Crystal & Space group & Theory & Remark & Result & experiment \\
\hline
Zr2Be2SiB & Pmmn & linear response in r2SCAN & - & e-ph coupling parameter λ from the r²SCAN meta-GGA 0.29 & - \\
NHF6 & P3m1 & r2SCAN+rVV10 & - & theoretical density 2.14 g/cm3; atomization energy per atom 2.28 eV atom⁻¹ & - \\
HfZnAl & No. 74 & anisotropic Eliashberg theory in PBEsol & - & anisotropic Eliashberg Tc 0.0 K & - \\
RbKCl₂F₂ & No. 107 & DFT (r2SCAN) & - & theoretical density 2.77 g/cm3; formation energy ΔEcp relative to the most competing phases 5 meV per atom; atomization energy per atom 3.00 eV atom⁻¹ & - \\
Pd₅Pb₈ & No. 221 & DFT (r2SCAN) & - & formation enthalpy -0.18 eV atom⁻¹ & - \\
Li₂MgSiS₄ & No. 33 & DFT (r2SCAN) & - & volume 20.3 Å^3/atom & - \\
PtCuBe2 & I4/mmm & DFT (r2SCAN) & - & r2SCAN logarithmically averaged phonon energy ħω_log 14.8 meV; clean-limit London penetration depth (r2SCAN) 33 nm; r2SCAN superconducting coherence length in the clean limit 458 nm; r2SCAN superconducting gap anisotropy on the Fermi surface 46 %; r2SCAN product λ⟨ω²⟩ of EPC constant and mean square phonon frequency 412 meV² & - \\
PbI₂ & No. 12 & hybrid DFT (HSE06) & - & calculated direct band gap 2.99 eV & PbI2 (P-3m1): band gap = 2.3 eV \\
Ra₂P₂S₆ & No. 166 & r2SCAN+rVV10 & - & volume 25.7 Å^3/atom & - \\
Tm₄Pt₁₇Al₃ & No. 8 & DFT (r2SCAN) & - & volume 16.1 Å^3/atom & - \\
NaWSbO6 & R3 & hybrid DFT (HSE06) & - & calculated Eg 3.97 eV & - \\
Tb₂GeTe & No. 166 & DFT (r2SCAN) & 4f moments left out & net magnetic moment μ 0.00 μ_B/atom & - \\